Calculated properties

At the r2SCAN meta-GGA level, the 193Ir Mössbauer spectrum of La2Ir2Al3 in C2/m shows an iridium isomer shift referenced to metallic iridium of 1.11 mm/s. According to r2SCAN meta-GGA, the 193Ir Mössbauer spectrum of Ir4InB4 in P42/n has an iridium isomer shift referenced to metallic iridium of -0.18 mm/s. At the r2SCAN meta-GGA level, the 193Ir Mössbauer spectrum of NbV2Ir in P42/mmc shows an iridium isomer shift referenced to metallic iridium of 2.09 mm/s. According to r2SCAN+rVV10, the 193Ir Mössbauer spectrum of PdIrSe4 (palladium iridium selenide) in P2/m, #10 has an iridium isomer shift referenced to metallic iridium of -0.46 mm/s. At the r2SCAN meta-GGA level, the 193Ir Mössbauer spectrum of IrAu5Zn6 in C2/m shows an iridium isomer shift referenced to metallic iridium of -1.00 mm/s. At the r2SCAN meta-GGA level, the 193Ir Mössbauer spectrum of intermetallic VRh2Ir in Ama2, #40 shows an iridium isomer shift referenced to metallic iridium of 1.09 mm/s. At the r2SCAN meta-GGA level, the 193Ir Mössbauer spectrum of intermetallic SrIrIn3Ga in Pmma, #51 shows an iridium isomer shift referenced to metallic iridium of -0.32 mm/s. According to r2SCAN meta-GGA, the 193Ir Mössbauer spectrum of Y3IrO (yttrium iridium oxide) in Cmcm, #63 has an iridium isomer shift referenced to metallic iridium of 2.40 mm/s.